Calculated properties

Compound & Case & Method & net Bader charge on Si in the ground state [e] \\
\hline
A-La2O3 & defect pair of an Al-for-La substitution and a Si-for-La substitution, charge -1, atom: Si with 3 O at 1.72 to 1.79 Å, part of the defect & r²SCAN & 1.79 \\